Formula; Symmetry; Functional; Result
Ca2IrCu; #38; r2SCAN; "field gradient Vzz (Ir) 10.3 ×10²¹ V/m²; field gradient's asymmetry (Ir) 0.55; quadrupole coupling size (Ir) 203 MHz; highest NQR line (Ir) 106 MHz"
V2CrB2; #127; r2SCAN; mean spins by Hirshfeld partitioning (Cr) 0.69 μB